DFT results

With LAK on r2SCAN geometries, we obtain for an O atom (bonded to 1 Ga and 2 Zn; 3.53 Å from the defect) at an O vacancy with one H 2.5 Å away (charge -1; as H on metal; the missing O was bonded to 1 Ga and 3 Zn; the metals nearest to the vacant site are Ga at 1.6 Å, Zn at 1.6 Å, Zn at 1.7 Å, Zn at 2.5 Å and Ga at 3.2 Å) in amorphous Ga-Zn oxide (Ga:Zn = 1:5) (remark: such values missed their lab check; a learned potential made the glass; metals trap two of the electrons, and in HSE06 such forms are almost never as stable as charge +1) a quadrupole coupling C_Q of ¹⁷O of 3.40 MHz.
Calculations on adsorbed CH₃CH₂OH → adsorbed CH₂CH₂OH + adsorbed H on Ru(0001) bearing 3.1 Me-amd ligands per nm² (1.59 nm² cell, Me-amd: N,N'-dimethylacetamidinate) with optB88-vdW//rev-vdW-DF2 (remark: the same calculation in rev-vdW-DF2 missed its lab check on clean surfaces' barriers) yield an activation barrier from the adsorbed reactant of 1.19 eV, a reverse activation barrier from the separately adsorbed products of 0.55 eV and an energy of the transition state relative to the gas-phase reactant of 0.66 eV.